First-principles data

Within PET-OMAD-S+D3(BJ) (machine-learned potential), triclinic CH<sub>2</sub>N<sub>4</sub> [P1] is found to have a lowest zone-center optical phonon frequency (negative if imaginary) of 131.8 1/cm.

Ta4Cr3 [P6/mmm] (+1.2% uniaxial strain along [0001]) was studied in PBEsol, where its lowest zone-center optical phonon frequency (negative if imaginary) equals 111.4 1/cm.

Y2InSbO7 [Ama2] (on the lattice of Y2InBiO7) was studied in r2SCAN, where its lowest zone-center optical phonon frequency (negative if imaginary) equals 76.62 1/cm, its orientationally averaged electronic relative permittivity ε<sub>r</sub>,∞ equals 4.068 and its orientationally averaged refractive index in the long-wavelength limit equals 2.017.

Within HSE06, CrB-type tantalum monoboride (+0.75% uniaxial deformation along [001]) is found to have a lowest zone-center optical phonon frequency (negative if imaginary) of 164.4 1/cm.

1T-platinum disulfide [P-3m1] (biaxially strained by +3% in the (10-10) plane) was studied in optB88-vdW, where its lowest zone-center optical phonon frequency (negative if imaginary) equals 273.4 1/cm.

Within HSE06, tetragonal Ti<sub>2</sub>PdNiZn<sub>2</sub>In<sub>2</sub> [P-4m2] (using the Zr<sub>2</sub>PdNiZn<sub>2</sub>In<sub>2</sub> cell parameters) is found to have a lowest zone-center optical phonon frequency (negative if imaginary) of -28.36 1/cm.

orthorhombic Li<sub>3</sub>TaSe<sub>2</sub>Te<sub>2</sub> [Cmm2] (-0.75% uniaxial deformation along [010]) was studied in PBEsol, where its lowest zone-center optical phonon frequency (negative if imaginary) equals 34.57 1/cm, its orientationally averaged electronic relative permittivity ε<sub>r</sub>,∞ equals 4.015 and its orientationally averaged refractive index in the long-wavelength limit equals 2.004.

tetragonal Cs<sub>2</sub>ZnF<sub>4</sub> [I4/mmm] was studied in PET-MAD-S 1.6 (machine-learned potential), where its lowest zone-center optical phonon frequency (negative if imaginary) equals 63.50 1/cm.

Within LDA, Co3Ni [Pm-3m] (at 4.5 GPa) is found to have a lowest zone-center optical phonon frequency (negative if imaginary) of 201.7 1/cm.

orthorhombic Sn<sub>3</sub>Si<sub>2</sub>Ge [Imm2] (-1.5% biaxial strain parallel to (001), zero out-of-plane strain) was studied in PET-OMat-S+D3(BJ) (machine-learned potential), where its lowest zone-center optical phonon frequency (negative if imaginary) equals 54.93 1/cm.

orthorhombic Zr<sub>5</sub>Ru [Cmmm] (using the Nb<sub>5</sub>Ru cell parameters) was studied in PET-OMat-S (machine-learned potential), where its lowest zone-center optical phonon frequency (negative if imaginary) equals 94.50 1/cm.

Within vdW-DF3-opt2, trigonal BaSr<sub>2</sub>MgSi<sub>2</sub>O<sub>8</sub> [P-3m1] is found to have a lowest zone-center optical phonon frequency (negative if imaginary) of 63.91 1/cm.

Within PET-OMat-S (machine-learned potential), InGa3PBi3 [Pmm2] is found to have a lowest zone-center optical phonon frequency (negative if imaginary) of 21.26 1/cm.

2H-tungsten disulfide (applied [0001]–[1-100] shear of +6.75%) was studied in GFN1-xTB (tight binding) (remark: doubtful: it relaxed to a cell whose proportions differ from the given one's by over 8%), where its lowest zone-center optical phonon frequency (negative if imaginary) equals 16.58 1/cm.

Within PBEsol, hexagonal Ti<sub>6</sub>LiAs<sub>2</sub> [P-62m] is found to have a lowest zone-center optical phonon frequency (negative if imaginary) of 139.6 1/cm.

tetragonal Cs<sub>3</sub>RbSe<sub>2</sub> [P-4m2] (under an applied pressure of 0.5 GPa) was studied in LDA, where its lowest zone-center optical phonon frequency (negative if imaginary) equals 43.80 1/cm, its orientationally averaged electronic relative permittivity ε<sub>r</sub>,∞ equals 3.851, its orientationally averaged refractive index in the long-wavelength limit equals 1.962 and its optical anisotropy Δn (n<sub>e</sub> − n<sub>o</sub>) equals 0.000.

HfSnS2Te2 [P3m1] was studied in rVV10, where its lowest zone-center optical phonon frequency (negative if imaginary) equals 15.87 1/cm.

monoclinic Cd<sub>4</sub>Pb<sub>2</sub>Se<sub>3</sub>STe<sub>2</sub> [C2] was studied in r2SCAN, where its lowest zone-center optical phonon frequency (negative if imaginary) equals 16.60 1/cm.

trigonal SrSnP<sub>2</sub>O<sub>8</sub> [P-3] was studied in r2SCAN, where its lowest zone-center optical phonon frequency (negative if imaginary) equals 69.12 1/cm.

rhombohedral BaPd<sub>2</sub>Sn [R-3m] was studied in MACE-MPA-0 (machine-learned potential), where its lowest zone-center optical phonon frequency (negative if imaginary) equals 43.48 1/cm.

orthorhombic Cu<sub>4</sub>AgIn [Cmmm] was studied in r2SCAN, where its lowest zone-center optical phonon frequency (negative if imaginary) equals -25.58 1/cm.

Within PBEsol, Au2CdSiS4 [Pmn21] (on the lattice of Au2ZnSiS4) is found to have a lowest zone-center optical phonon frequency (negative if imaginary) of 14.27 1/cm, an orientationally averaged electronic relative permittivity ε<sub>r</sub>,∞ of 8.928 and an orientationally averaged refractive index in the long-wavelength limit of 2.988.

Within rVV10, 3R-tantalum diselenide [R3m] (applied [1-100]–[11-20] shear of +1.5%) is found to have a lowest zone-center optical phonon frequency (negative if imaginary) of 128.6 1/cm.

tetragonal Rb<sub>2</sub>HfCl<sub>4</sub>Br<sub>2</sub> [I4/m] was studied in HSE06, where its lowest zone-center optical phonon frequency (negative if imaginary) equals 30.27 1/cm.